Simulation summary

compound & case & method & remark & share of sites whose stable charge is +1 [%] \\
\hline
H interstitial defect in amorphous InGaZnO$_{4}$, cooling rate = 3 K/ps & 32 sampled sites that can trap electrons, Fermi level at the conduction band minimum & HSE06 & a learned potential made the glass & 100 \\